Simulation summary

Compound  Space group  Functional  Result
Sc6Zn2ON  Fm-3m, no. 225  DFT-r2SCAN  plasma frequency ωp 2.26 eV; rms band velocity at the Fermi level 2.87 ×10⁵ m/s; ρ0λ product 27.7 ×10⁻¹⁶ Ω m²
Rh2HfAl  I4/mmm  DFT-r2SCAN  DOS at EF with SOC 0.28 per eV per atom; cohesive energy including spin-orbit coupling 6.13 eV per atom
Y4RhTeSe2  P2/m, no. 10  r²SCAN+rVV10  DOS at EF with SOC 0.65 per eV per atom
La3Zn8Ga3  C2/m, no. 12  DFT-r2SCAN  modulus of elasticity in shear 39.7 GPa; tensile modulus 101 GPa; Poisson ratio (ν) 0.27; mass density 6.96 g/cm3; B 71.2 GPa; universal anisotropic index 1.3
La2Pd4Au2Ge  I4/mmm, no. 139  DFT-r2SCAN  cell volume per atom 20 Å3/atom
Mg5Ag4  I4/mmm, no. 139  DFT-r2SCAN  colour parameter L* 87; colour parameter a* 0.00; CIELAB b* -6; C*ab 6
CsMnBr2Cl  P4/mmm, no. 123  r²SCAN+U+rVV10  5p-projected electron count per Cs site in the occupied bands 6.0; DOS-weighted average of E − E_VBM over occupied Cs 5p states -6.33 eV; 3d-projected electron count per Mn site in the occupied bands 5.2; DOS-weighted average of E − E_VBM over occupied Mn 3d states -2.82 eV; 4p-projected electron count per Br site in the occupied bands 5.7; DOS-weighted average of E − E_VBM over occupied Br 4p states -1.29 eV
In4SnBi  Pmma  DFT-r2SCAN  5s-projected electron count per In site in the occupied bands 1.3; mean energy of the filled indium 5s states measured from the Fermi level -4.84 eV; 5p-projected electron count per In site in the occupied bands 1.7; mean energy of the filled indium 5p states measured from the Fermi level -3.39 eV; 5s-projected electron count per Sn site in the occupied bands 1.5; mean energy of the filled tin 5s states measured from the Fermi level -6.79 eV
NbIrP  Pnma, no. 62  DFT-r2SCAN  4d-projected local density of states at the Fermi level per eV per niobium atom 0.61; 5d-projected local density of states at the Fermi level per eV per iridium atom 0.21; 3p-projected local density of states at the Fermi level per eV per phosphorus atom 0.060
Mo2CoIr  Pmm2, no. 25  DFT-r2SCAN  4d-projected local density of states at the Fermi level per eV per molybdenum atom 0.82; 3d-projected local density of states at the Fermi level per eV per cobalt atom 0.70; 5d-projected local density of states at the Fermi level per eV per iridium atom 0.43
Y6In3Al  P2_1/m, no. 11  DFT-r2SCAN  mean Bader atomic volume of yttrium 20.1 Å³; mean Bader atomic volume of indium 38.0 Å³; mean Bader atomic volume of aluminum 37.0 Å³
YNiRu2B  P4/mmm  DFT-r2SCAN  absorption cross section per particle volume (C_abs/V) for a small sphere immersed in water, 400 to 700 nm 13 μm²/μm³; absorption cross section per particle volume (C_abs/V) for a small sphere immersed in water, 700 to 1350 nm 5.3 μm²/μm³